Calculated properties

| formula | symmetry | system | method | remark | isotropic component of the aluminum-27 hyperfine interaction [MHz] | ²⁷Al anisotropic hyperfine constant b (A∥ = a + 2b) [MHz] |
|---|---|---|---|---|---|---|
| wurtzite aluminium nitride | - | substitutional zirconium impurity at the aluminum site adjacent to a substitutional zirconium impurity at the aluminum site (Zr_Al–Zr_Al), charge +1, spin 1/2, about Cs symmetry, nucleus: Al with 4 N at 1.88 to 1.89 Å, 3.19 Å from the atom with the most spin, mean of 2 alike | DD-PBE0 on HSE06 geometries | the isotropic part lacks core polarization | 11.4 | 0.66 |
| theta-Al2O3 | C2/m | Hf on Al's site next to Hf on Al's site, charge +1, spin 1/2, on the Al site with 6 O at a mean 1.93 Å and the Al site with 6 O at a mean 1.93 Å, about Cs symmetry, nucleus: Al with 6 O at 1.84 to 2.01 Å, 3.01 Å from the atom with the most spin, mean of 2 alike | DFT-HSE06 | the isotropic part lacks core polarization | 12.7 | 0.53 |